r²SCAN predicts that Ca at the Σ5 (310)[001] symmetric tilt grain boundary in fcc Cu (one solute atom per 0.81 nm²) (remark: not checked against measurements) has a solute energy at the most stable free-surface site on either side of the fracture, relative to substitutional solution in bulk Cu (negative = segregates) of -3.05 eV. TASK gives C on O's site near the interface of amorphous Al2O3 on bixbyite In2O3(001) (0.4 Å into the amorphous Al2O3 from interface 1) (remark: one site in one model; a metastable level in HSE06; includes a wider rearrangement of the stack; the same calculation in HSE06 missed its lab check) an E_V-referenced ε(+5/+4) of bixbyite In₂O₃ of 0.35 eV, an E_V-referenced ε(+4/+3) of bixbyite In₂O₃ of 2.41 eV, an E_V-referenced ε(+3/+2) of bixbyite In₂O₃ of 1.93 eV, an E_V-referenced ε(+2/+1) of bixbyite In₂O₃ of 1.87 eV and an E_V-referenced ε(0/-1) of bixbyite In₂O₃ of 1.52 eV. r²SCAN+rVV10 gives a top Al atom (originally bonded to 3 F and 3 O) carrying 1 CH3COO (the surface has 1 F fewer) on F-terminated α-Al₂O₃(0001) (10.2 F/nm²) (on a reconstructed surface, cell area 1.37 nm²) (remark: the surface has many rebuilt forms, and lower ones may exist) a Bader net atomic charge (NAC) of Al of 2.62 e, a total ligand charge from Bader analysis of -0.83 e, an outward relaxation of the Al atom of 0.07 angstrom, a minimum Al-surface bond length of 1.76 angstrom and a remaining surface coordination of the Al atom, ligands excluded of 5. r²SCAN-D4/SMD//B3LYP-D4 gives the aqueous cleavage of the Si-H bond of Si-H at a corner of a ten-atom cage cut from silicon and capped with H, as on a (111) face (a cluster model of silicon) by F⁻ with NH4⁺ (3 further explicit waters, etchant at 1 mol/L, its parts already together, associative path) (remark: this method missed its lab check; the change with temperature is unreliable) a log10 of the pseudo-first-order Eyring rate constant per bond in s⁻¹ at 80 °C and 1 mol/L preassociated etchant of -6.2.